First-principles data

cubic AmKCs₂Cl₆ in Fm-3m / r2SCAN+rVV10 / mean Bader charge (Cs): 0.90 e / mean Bader charge (K): 0.84 e / mean Bader charge (Am): 2.00 e / mean Bader charge (Cl): -0.77 e